Simulation summary

[LAK on r²SCAN geometries] glassy InGaZnO4, Zn atom (bonded to 4 O; to 5 O without the defect; 2.92 Å from the defect) at interstitial H (charge +1; as a hydroxyl; nearest metals Zn at 2.4 Å, Zn at 2.5 Å, Zn at 2.6 Å, In at 2.7 Å and Zn at 2.9 Å) (remark: such values missed their lab check; a learned potential made the glass; includes a lasting rearrangement of the glass): ⁶⁷Zn NMR quadrupolar coupling parameter C_Q = 22.3 MHz